First-principles data

GGA-PBEsol run on IrSn2 [Fm-3m], (111) surface, 7.3 Å film finished: surface energy γ = 0.82 J m-2
GGA-PBEsol run on MgZnGe2O6 [R3], gold-for-zinc substitution, site fraction 1/4 finished: substitution energy E_sub = 5.06 eV
GGA-PBEsol run on Na2Mn2CS [P4mm], neutral Mn interstitial, 24-atom cell (remark: doubtful) finished: density of states within about 0.4 eV of the Fermi energy = 0.584 states/eV per atom, spin polarization P close to the Fermi level = -14.73 %, total magnetic moment per cell = 7.02 μ_B, highest spin moment of any atom = 1.529 μ_B
PBE+D3(BJ) run on beta-HfNCl, oxygen-for-chlorine substitution, +1.6% biaxial strain in the (0001) plane (indexed on the ordered cell), 25% O doping finished: total magnetic moment per cell = 1 μ_B, highest spin moment of any atom = 0.352 μ_B
GGA-PBE run on chalcopyrite MgSiN2, (110) surface, 9.8 Å thick layer finished: VBM depth below vacuum = 5.30 eV
HSE06@PBE run on ordered ZnS0.5Se0.5 [P3m1], (11-20) surface, 7.9 Å thick layer finished: theoretical lowest direct bandgap = 3.322 eV
GGA-PBE run on CsCl-type LiAg [Pm-3m] finished: density of states within about 0.4 eV of the Fermi energy = 0.291 states/eV per atom, G_VRH = 15.75 GPa, Young's modulus (Voigt–Reuss–Hill average) = 42.14 GPa, largest normal-mode wavenumber at the simulation cell's Brillouin-zone center = 375.7 cm-1, polycrystalline Poisson's ratio ν (Hill average) = 0.338
PET-MAD-S 1.6 (machine-learned potential) run on BaHfZn2 [P4/mmm] finished: bulk modulus B0 = 56 GPa